Q: What does SevenNet-l3i5+D3(BJ) (machine-learned potential) give for Cd3SiS2F6 (space group P-3m1) (remark: without LO-TO splitting)?
A: The highest zone-center phonon frequency is 702 cm⁻¹.

Task: estimate the PET-OMat-S (machine-learned potential) result for Lu$_{4}$Sb$_{3}$Se (space group Pmm2, No. 25) (remark: without LO-TO splitting).
Answer: highest zone-center phonon frequency 151 cm⁻¹

Q: What does MACE-MPA-0 (machine-learned potential) give for Zn4HgS4Te (space group Cm) (remark: without LO-TO splitting)?
A: The highest zone-center phonon frequency is 290 cm⁻¹.

Q: What does PET-OMat-S (machine-learned potential) give for Ag$_{6}$Sn (space group R-3m, No. 166) (remark: without LO-TO splitting)?
A: The highest zone-center phonon frequency is 133 cm⁻¹.

Q: What does SevenNet-l3i5 (machine-learned potential) give for MgLaAu2Zn2 (space group C2/m, monoclinic) (remark: without LO-TO splitting)?
A: The highest zone-center phonon frequency is 201 cm⁻¹.

Task: estimate the MACE-MPA-0 (machine-learned potential) result for BaZrSnO$_{5}$ (space group C2/c, No. 15) (remark: without LO-TO splitting).
Answer: highest zone-center phonon frequency 737 cm⁻¹

Task: estimate the PET-OMAD-S+D3(BJ) (machine-learned potential) result for Sr$_{2}$GaP$_{2}$O$_{8}$F$_{2}$ (space group P2$_{1}$/c, No. 14) (ε$_{biax}$ = +1.5% in the (001) plane) (remark: without LO-TO splitting).
Answer: highest zone-center phonon frequency 1036 cm⁻¹

Q: What does DFT-PBEsol give for BaFe2Si (space group P63/mmc) (remark: without LO-TO splitting)?
A: The highest zone-center phonon frequency is 432 cm⁻¹.

Task: estimate the hybrid DFT (HSE06) result for Ta$_{2}$CrCu (space group P4/mmm, No. 123) (remark: without LO-TO splitting).
Answer: highest zone-center phonon frequency 290 cm⁻¹

Q: What does PET-OMAD-S (machine-learned potential) give for AgCd$_{2}$AlSe$_{4}$ (space group Cm, No. 8) (remark: without LO-TO splitting)?
A: The highest zone-center phonon frequency is 367 cm⁻¹.

Task: estimate the PET-OMat-S (machine-learned potential) result for Li$_{4}$SnSiS$_{6}$ (space group Cm, No. 8) (remark: without LO-TO splitting).
Answer: highest zone-center phonon frequency 558 cm⁻¹

Task: estimate the r2SCAN+D3(BJ) result for Hf2N2BrI (space group Pmm2) (remark: without LO-TO splitting).
Answer: highest zone-center phonon frequency 688 cm⁻¹

Task: estimate the DFT-PBEsol result for SrVFeP$_{2}$ (space group I-4m2, No. 119) (remark: without LO-TO splitting).
Answer: highest zone-center phonon frequency 408 cm⁻¹

Task: estimate the PET-OMAD-S (machine-learned potential) result for Au$_{2}$CuIn (space group Fm-3m, No. 225) (remark: without LO-TO splitting).
Answer: highest zone-center phonon frequency 147 cm⁻¹

Task: estimate the DFT-PBEsol result for TiSiO$_{4}$ (space group Cmmm, No. 65) (lattice parameters set to GeSiO$_{4}$ values) (remark: without LO-TO splitting).
Answer: highest zone-center phonon frequency 921 cm⁻¹

Task: estimate the DFT-PBEsol result for Fe$_{3}$Pt (space group Immm, No. 71) (remark: without LO-TO splitting).
Answer: highest zone-center phonon frequency 282 cm⁻¹

Task: estimate the SevenNet-l3i5 (machine-learned potential) result for Cd$_{3}$LaZr$_{2}$ (space group P4/mmm, No. 123) (remark: doubtful: it relaxed to a cell whose proportions differ from the given one's by over 8%; without LO-TO splitting).
Answer: highest zone-center phonon frequency 144 cm⁻¹

Task: estimate the PET-MAD-S 1.6 (machine-learned potential) result for ordered ZnGa$_{0.5}$Al$_{0.5}$ (space group C2/m, No. 12) (remark: without LO-TO splitting).
Answer: highest zone-center phonon frequency 265 cm⁻¹

Q: What does PET-OMAD-S (machine-learned potential) give for Ga$_{8}$AsP$_{3}$Sb$_{4}$ (space group C2, No. 5) (remark: without LO-TO splitting)?
A: The highest zone-center phonon frequency is 344 cm⁻¹.

Task: estimate the SevenNet-l3i5 (machine-learned potential) result for ordered Mg$_{1.5}$Zn$_{0.5}$Au (space group Cmmm, No. 65) (remark: without LO-TO splitting).
Answer: highest zone-center phonon frequency 238 cm⁻¹

Task: estimate the PET-OMat-S (machine-learned potential) result for InGa2Al3P6 (space group P3m1) (remark: without LO-TO splitting).
Answer: highest zone-center phonon frequency 453 cm⁻¹

Q: What does PET-OMat-S (machine-learned potential) give for Fe$_{2}$CoPtNi$_{2}$ (space group P4mm, No. 99) (remark: without LO-TO splitting)?
A: The highest zone-center phonon frequency is 267 cm⁻¹.

Q: What does MACE-MPA-0+D3(BJ) (machine-learned potential) give for XeF$_{2}$ (space group I4/mmm, No. 139) (under 8 GPa pressure) (remark: without LO-TO splitting)?
A: The highest zone-center phonon frequency is 486 cm⁻¹.

Q: What does hybrid DFT (HSE06) give for V$_{5}$Pb (space group Cmmm, No. 65) (remark: without LO-TO splitting)?
A: The highest zone-center phonon frequency is 326 cm⁻¹.

Q: What does DFT-PBEsol give for Fe$_{7}$Mn$_{3}$PdNi$_{3}$ (space group P4mm, No. 99) (remark: doubtful; without LO-TO splitting)?
A: The highest zone-center phonon frequency is 291 cm⁻¹.

Task: estimate the MACE-MPA-0 (machine-learned potential) result for RuPt$_{2}$AgRh$_{4}$ (space group R-3m, No. 166) (remark: without LO-TO splitting).
Answer: highest zone-center phonon frequency 168 cm⁻¹

Q: What does MACE-MPA-0 (machine-learned potential) give for NbRuIr$_{2}$ (space group P4/mmm, No. 123) (remark: without LO-TO splitting)?
A: The highest zone-center phonon frequency is 178 cm⁻¹.

Q: What does SevenNet-l3i5 (machine-learned potential) give for TiZnIn$_{2}$ (space group P4/mmm, No. 123) (remark: without LO-TO splitting)?
A: The highest zone-center phonon frequency is 183 cm⁻¹.

Q: What does hybrid DFT (HSE06) give for Cu$_{2}$NiSn (space group P4/mmm, No. 123) (-3% [110] uniaxial strain) (remark: without LO-TO splitting)?
A: The highest zone-center phonon frequency is 242 cm⁻¹.

Q: What does SevenNet-l3i5 (machine-learned potential) give for GeSc$_{2}$Se$_{2}$Te$_{2}$ (space group R-3m, No. 166) (remark: without LO-TO splitting)?
A: The highest zone-center phonon frequency is 298 cm⁻¹.

Q: What does DFT-PBEsol give for InPS$_{3}$Se (space group P1, No. 1) (remark: without LO-TO splitting)?
A: The highest zone-center phonon frequency is 535 cm⁻¹.

Q: What does MACE-MPA-0 (machine-learned potential) give for Ru$_{7}$Ge$_{3}$Si (space group P-6m2, No. 187) (remark: without LO-TO splitting)?
A: The highest zone-center phonon frequency is 339 cm⁻¹.